DFT results

CCHCCHCHCC on O/Ru(0001) at an O precoverage of 7.9 atoms/nm², in-plane cell area 1.02 nm² by RPBE//rev-vdW-DF2 (remark: the same calculation in rev-vdW-DF2 missed its lab check on clean surfaces) -> ΔE_form (ref. CH4(g) and H2(g)) 12.13 eV, shift in adsorption energy vs. the clean surface (positive if weaker) 2.59 eV
CH3CCH3 on the Si-terminated (111) surface of C54-phase TiSi2 by RPBE//rev-vdW-DF2 (remark: the same calculation in rev-vdW-DF2 missed its lab check) -> ΔE_form (ref. CH4(g) and H2(g)) 3.32 eV
O-site F dopant in amorphous InGaZnO (In/Ga/Zn = 1/3/2), O position with first-shell Ga at 1.86, 1.89 Å and In at 2.19 Å in the undefected host, EF at the CB minimum, (1/2)F2 and (1/2)O2 as energy references by HSE (remark: a learned potential made the glass; not checked against measurements; one site in one model; includes a lasting rearrangement of the glass) -> defect formation energy E^f[X^q] for q = -1 0.27 eV
nitrogen substituting for oxygen in amorphous indium gallium oxide with In:Ga = 3:1, O site, original bond lengths 2.01 Å (Ga) and 2.07, 2.08, 2.28 Å (In), Fermi energy at the CBM, relative to ½N2 and ½O2 by DD-PBE0 (remark: a learned potential made the glass; not checked against measurements, and a related check on crystals missed; a single hole may be bound too weakly; one site in one model) -> defect formation energy E^f[X^q] for q = 0 4.89 eV
fluorine substituting for oxygen in amorphous gallium zinc oxide with Ga:Zn = 1:1, O position with first-shell Ga at 1.84, 1.86 Å and Zn at 1.94 Å in the undefected host, EF at the CB minimum, (1/2)F2 and (1/2)O2 as energy references by r²SCAN (remark: a learned potential made the glass; not checked against measurements; one site in one model) -> defect formation energy E^f[X^q] for q = +1 -0.29 eV, defect formation energy E^f[X^q] for q = -1 0.89 eV
NbCp adsorbed on Si-terminated NbSi2(10-12) by r2SCAN+rVV10//rev-vdW-DF2 (remark: the same calculation in rev-vdW-DF2 missed its lab check) -> formation energy with Nb(s), CH4(g) and H2(g) as reference states 3.71 eV
interstitial H near the interface of pseudomorphic Si0.75Ge0.25 on Si(001), 1.3 Å into the Si0.75Ge0.25 from interface 1, bonded to 2 Si at charge +1, bonded to 1 Si at charge -1, Fermi level at the VBM of Si0.75Ge0.25, against H2 molecules by HSE (remark: one site in one model; its depth differs with its charge; not checked against measurements) -> E^f (q = +1) 1.12 eV
interstitial F in amorphous InGaZnO4 of low density (5.24 g/cm³), at a site where it rests at charge -1 as a fluoride ion, with F bonded to Zn at 1.94 Å, Ga at 2.02 Å, Fermi level at the conduction band minimum, against ½F2 by HSE (remark: a learned potential made the glass; not checked against measurements; one site in one model; includes a lasting rearrangement of the glass) -> defect formation energy E^f[X^q] for q = -1 -3.19 eV